DFT results

* SiO2 (amorphous, dried, strained exposed Si, 1.4 free OH/nm²), reaction O-H* + HfCl4 → O-HfCl3* + HCl at a full inhibitor layer of butanethiol (bound by BuSH → C4H9S* + H*; 0.7 per nm²), 1.45 nm² cell: rev-vdW-DF2//r²SCAN+rVV10 (remark: not checked against measurements; one patch of a glass that a learned potential made; the slab has a lower form) saddle-point energy relative to the isolated reactants -0.15 eV, energy barrier with respect to the adsorbed state 0.65 eV, inhibitor-induced shift in transition-state energy (inhibited minus uninhibited surface, each at its best site) 0.06 eV, adsorbed-product state energy with respect to the isolated reactants -0.26 eV, overall reaction energy, separated reactants to separated products -0.07 eV